AlMo2WN4 (P3m1, trigonal) by PET-OMAD-S (machine-learned potential) => lowest q = 0 optical phonon frequency ν_opt (minus sign if imaginary) 40.46 1/cm
CuCo3NbTa (R3m, rhombohedral) by GGA-PBEsol => lowest q = 0 optical phonon frequency ν_opt (minus sign if imaginary) -85.11 1/cm
Al5GaPAs5 (P3m1, trigonal) by GFN1-xTB (tight binding) => lowest q = 0 optical phonon frequency ν_opt (minus sign if imaginary) 34.15 1/cm
LuYRbF7 (Amm2, orthorhombic) by PET-MAD-S 1.6+D3(BJ) (machine-learned potential) => lowest q = 0 optical phonon frequency ν_opt (minus sign if imaginary) 39.40 1/cm
TiHf4S6Se4 (P3m1, trigonal) by PET-OMat-S+D3(BJ) (machine-learned potential) => lowest q = 0 optical phonon frequency ν_opt (minus sign if imaginary) 15.80 1/cm
La2O2Te (I4/mmm), +2.25% uniaxial strain along [110] by GGA-PBEsol => lowest q = 0 optical phonon frequency ν_opt (minus sign if imaginary) 66.40 1/cm, lattice thermal conductivity (κ_xx + κ_yy + κ_zz)/3 at 300 K 7.229 W/(m K), κ_L (⊥ c, 300 K) 8.979 W/(m K), phonon thermal conductivity along the c-axis at 300 K 3.728 W/(m K), average lattice thermal conductivity of the isotopically pure crystal at 300 K 7.408 W/(m K)
Al3Pd4 (Immm, orthorhombic) by EAM (force field) (remark: doubtful: it relaxed to a cell whose proportions differ from the given one's by over 8%) => lowest q = 0 optical phonon frequency ν_opt (minus sign if imaginary) 45.97 1/cm
Ge5SSe2Te2 (R3m, rhombohedral) by PET-OMat-S (machine-learned potential) => lowest q = 0 optical phonon frequency ν_opt (minus sign if imaginary) 34.57 1/cm